Computed values

DFT-PBEsol run on LaAuGaAl2(100) slab [Imm2], slab thickness = 6.5 Å finished: work function Φ = 3.94 eV
r2SCAN+D3(BJ) run on CaMgCu(100) slab [P4/nmm], slab thickness = 4.2 Å finished: work function Φ = 2.67 eV
WC run on VCrRuGa(110) slab [F-43m], slab thickness = 8.4 Å (remark: doubtful) finished: work function Φ = 4.46 eV
DFT-HSE06 run on LaHfAu2Ga2(11-20) slab [P-6m2], slab thickness = 6.7 Å finished: work function Φ = 4.00 eV
r2SCAN+SOC run on W2Rh3Zn(110) slab [P4/mmm], slab thickness = 7.8 Å finished: work function Φ = 4.73 eV
DFT-r2SCAN run on AgNiO2, (001) film, about 7 Å thick (on the ordered crystal's own axes), with Au for the outermost Ag finished: work function Φ = 5.49 eV
DFT-HSE06 run on IrRh2Ni2Al5 [R3m], (11-20) surface, 6.2 Å film finished: work function Φ = 4.93 eV
DFT (LDA) run on Mg4In3Ga2, thin (110)-oriented layer, film thickness ~8 Å, plane indexed on the ordered lattice, Al replacing the outermost In atoms finished: work function Φ = 3.85 eV
DFT-PBEsol run on LaY3Ag2(110) slab [P4/mmm], slab thickness = 5.1 Å finished: work function Φ = 3.14 eV
DFT-PBEsol run on SrIr2CuGa4(11-20) slab [R-3m], slab thickness = 8.5 Å finished: work function Φ = 4.11 eV
DFT-HSE06 run on Au8Ag3In2(110) slab [Cmmm], slab thickness = 21.0 Å finished: work function Φ = 4.48 eV
r2SCAN+SOC run on SrLa2 [I4/mmm], (110) surface, 13.2 Å film finished: work function Φ = 2.65 eV
DFT-PBEsol run on RhPt3(110) slab [P4/mmm], slab thickness = 7.8 Å finished: work function Φ = 5.60 eV
DFT (LDA) run on ZrAgAl(010) slab [Cmcm], slab thickness = 8.0 Å finished: work function Φ = 4.45 eV
DFT-r2SCAN run on W2RuNi2Si4 [P3m1], (11-20) surface, 7.8 Å film finished: work function Φ = 4.65 eV
DFT-r2SCAN run on CoPtNi5(11-20) slab [R3m], slab thickness = 3.8 Å finished: work function Φ = 4.54 eV
rVV10 run on 1T-NbTe2 [P-3m1], sheet, 4 layers finished: work function Φ = 4.78 eV
optPBE-vdW run on Ti2VSi2Ge(100) slab [Cmmm], slab thickness = 10.6 Å finished: work function Φ = 4.20 eV
vdW-DF2 run on VFePtPd(100) slab [I-4m2], slab thickness = 7.5 Å (remark: doubtful) finished: work function Φ = 4.51 eV
DFT (LDA) run on Cr3Co, (001) film, about 8 Å thick ({110} on the underlying cubic axes) (remark: doubtful) finished: work function Φ = 4.89 eV
DFT-r2SCAN run on Mg2Ir3Sb, thin (10-10)-oriented layer, film thickness ~8 Å, plane indexed on the ordered lattice, Zn replacing the outermost Mg atoms finished: work function Φ = 4.88 eV
MS-PBEl run on ScPd(001) slab [Cmcm], slab thickness = 8.9 Å finished: work function Φ = 3.73 eV
DFT (LDA) run on Pt7Pd2 [P-31m], (0001) surface, 13.5 Å film finished: work function Φ = 6.09 eV
WC run on ZrRhAs(010) slab [Pnma], slab thickness = 5.9 Å finished: work function Φ = 4.25 eV